Simulation summary

According to DFT-PBE, Nb2CSi in Pmmn (at 3 GPa) has a DOS near EF (about ±0.2 eV) of 0.587 states/eV per atom. According to DFT-PBE, SnReS3Se in P3m1, no. 156 (at p = 1.5 GPa) has a DOS at EF of 0.399 states/eV per atom, a spin polarization near EF of 75.43 % and a largest local magnetic moment (spin contribution) of 0.795 Bohr magnetons.